Calculations on Ni-doped Σ5 (210)[001] symmetric tilt grain boundary in fcc Rh (substituted for Rh, areal solute concentration 1.24 atoms/nm²) with LDA (remark: the functionals differ on the solute's moment) yield a magnetic moment of the Ni impurity of 0.00 μB.